LaAcCrN4 (P21/m); DFT (r2SCAN); electron effective mass for density of states calculations: 2.7 m0; conduction band effective density of states Nc at 300 K: 1.1e+20 per cm³; CB1–CB2 separation: 0.40 eV; effective hole mass: 5.2 m0; density-of-states mass md* for holes: 11 m0; Nv at 300 K: 9.4e+20 per cm³
SrTiSiO5 (C2/c); DFT (r2SCAN); electron effective mass for density of states calculations: 6.2 m0; conduction band effective density of states Nc at 300 K: 3.8e+20 per cm³; CB1–CB2 separation: 0.05 eV; effective hole mass: 2.8 m0; density-of-states mass md* for holes: 4.7 m0; Nv at 300 K: 2.5e+20 per cm³